SevenNet-0 (machine-learned potential) predicts that trigonal TiWS₃Se in P3m1 (remark: doubtful: it includes the strain energy of another functional's geometry) has a ΔHf of -0.96 eV/atom.
AM05 gives Nb4ZrN5 in R-3m (remark: doubtful: it includes the strain energy of another functional's geometry) a ΔHf of -1.44 eV/atom.
PET-OMat-S (machine-learned potential) gives hexagonal VSeTe in P6̄m2 (P-6m2 order with 5% unlike pairs) (remark: doubtful: it includes the strain energy of another functional's geometry) a ΔHf of -0.47 eV/atom.
PBE+U predicts that Rb2Fe3Ge5O14 in P-1 has a ΔHf of -2.00 eV/atom.
DFT-PBE gives Ni5Li4Ga in P4/m a ΔHf of -0.05 eV/atom.
DFT-PBEsol gives cubic ZrOS in P2₁3 a ΔHf of -2.62 eV/atom.
MACE-MPA-0 (machine-learned potential) predicts that monoclinic ordered Mg₀.₅Cd₀.₂₅Zn₀.₂₅O in Cm has a ΔHf of -2.04 eV/atom.
Experiment gives Co3S4 (Fd-3m) a formation enthalpy of -359.2 kJ/mol (298 K). DFT-PBEsol predicts that thiospinel Co₃S₄ (remark: doubtful: it includes the strain energy of another functional's geometry) has a ΔHf of -0.59 eV/atom.
DFT-PBEsol gives HfTaAlC in P-3m1 a ΔHf of -0.65 eV/atom.
DFT-PBEsol predicts that an ultrathin sheet of CrOCl has a ΔHf of -1.60 eV/atom.
DFT-r2SCAN gives SrAl2TiO6 in P4/mmm a ΔHf of -2.94 eV/atom.
DFT (LDA) gives NaAgCuF4 in Pc a ΔHf of -1.84 eV/atom.
DFT (LDA) gives tetragonal K₃HI₂ in P4/mmm a ΔHf of -1.17 eV/atom.
SCAN predicts that orthorhombic MoW₂O₉ in Cmmm (remark: doubtful: it includes the strain energy of another functional's geometry) has a ΔHf of -2.17 eV/atom.
DFT-PBEsol gives orthorhombic Ti₃ScC₄ in Cmmm a ΔHf of -0.75 eV/atom.
PET-OMat-S (machine-learned potential) gives orthorhombic AlTlPAs in Pmm2 a ΔHf of -0.16 eV/atom.